First-principles data

formula; space group; system; method; remark; result
YAB (YAB); -; -; r2SCAN+rVV10; -; formation energy per atom -3.1 eV atom⁻¹
manganese orthotellurate; R-3; -; r2SCAN+U; -; computed min. direct gap 1.55 eV
YIr₂Ga₂; P4/nmm; -; r2SCAN; -; net magnetization 0.0 Bohr magnetons per atom
(110) antimony oxysulfide surface; P4/nmm; -; r2SCAN+rVV10; perhaps lowered by a distortion; surface energy σ 0.3 J m⁻²
MgCdTeSe; R3m; -; AMSET without the carriers' screening of phonons (r2SCAN's bands fitted to HSE06's, with spin-orbit coupling); -; "μp at 600 K from AMSET 25 cm²/Vs; peak thermoelectric power factor (PF) for holes calculated with AMSET at 600 K 5.8 μW/(cm K²); thermoelectric power from AMSET for 10¹⁹ holes/cm³ at 600 K 326 uV/K; maximum p-type thermoelectric figure of merit at 600 K (assumed κL) 0.29; hole drift mobility along the second-best axis at T = 600 K from AMSET 37 cm²/Vs; inverse hole lifetime due to polar phonons in the impurity-free crystal at 600 K 149.7 per ps"
Ce₂OS₂; P2₁/c; -; r2SCAN; -; net magnetization 0.4 Bohr magnetons per atom
ZnBe3Te4; I-42m; temperature: 300, mass of: Zn, mass: 9.0; Boltzmann equation in r2SCAN, with Zn's mass set to 9; -; "coherence fraction κC/(κP + κC) at 300 K from r2SCAN BTE calculations with one element's mass modified 0.38 %; four-phonon scattering fraction for heat-carrying modes at 300 K from the Boltzmann transport equation with r2SCAN and an altered atomic mass for one element 9.5 %; phonon MFP at 50% κL accumulation at 300 K from the r2SCAN BTE with the atomic mass of one element modified 137.5 nm; κL along a at 300 K (BTE, r2SCAN, one element's mass modified) 41.48 W/m-K; κl,b (300 K, BTE, r2SCAN, mass substitution on one element) 41.48 W/m-K; κph ∥ c (300 K, phonon BTE, DFT-r2SCAN, modified mass for one element) 38.32 W/m-K"
HgBeSe₂; I-42d; -; r2SCAN+rVV10; -; "mass density 6.92 g cm⁻³; energy relative to competing phases 31 meV per atom; cohesive energy per atom 3.08 eV atom⁻¹"
(013) TiRhAs surface; Pnma; -; r2SCAN; -; vacuum work function 4.2 eV
Ac2Hg5; Ibam; -; r2SCAN; -; formation energy per atom -0.5 eV atom⁻¹
(20-1) In₂Se₅ surface; C2/m; -; r2SCAN+rVV10; -; surface energy σ 0.2 J m⁻²
Ta₂Au; P4₂/mnm; -; G0W0 from r2SCAN; -; "excited-electron lifetime at 2 eV from one-shot GW 5.7 fs; inelastic mean free path of electrons at 2 eV from one-shot GW 1.3 nm; inelastic mean free path of electrons at 5 eV from one-shot GW 0.3 nm; τh at 2 eV (G₀W₀) 4.5 fs; G0W0 hole inelastic mean free path at 2 eV 0.8 nm"
ScGaTe₃; Cmc2₁; -; Boltzmann equation in r2SCAN+rVV10; -; "relative coherence contribution to the lattice thermal conductivity at 300 K (BTE, r2SCAN) 1.93 %; ratio of κL in the most conductive direction to that in the least conductive at 300 K (Boltzmann transport, r²SCAN) 7.60; lattice thermal conductivity along the least conductive direction at 300 K (BTE, r2SCAN) 0.75 W/m-K; mean ratio of phonon line width to phonon frequency at 300 K (DFT-BTE, r2SCAN) 1.41 %; Tr(κL)/3 at 300 K from DFT (r2SCAN) and the Boltzmann transport equation 3.34 W/m-K"
Si₂BP; I-42d; -; HSE06 with spin-orbit coupling where it matters, at 300 K; -; n-type DOS effective mass md* at the HSE06 level 0.59 mₑ
Sr2La2O5; C2/m; -; r2SCAN; -; "mass density 5.70 g cm⁻³; energy relative to competing phases 137 meV per atom; cohesive energy per atom 6.08 eV atom⁻¹"
Zr₃Tc₂Zn; P-3m1; -; phonons alone in r2SCAN, at 300 K; -; electron λ_mfp (300 K, r2SCAN) 8.9 nm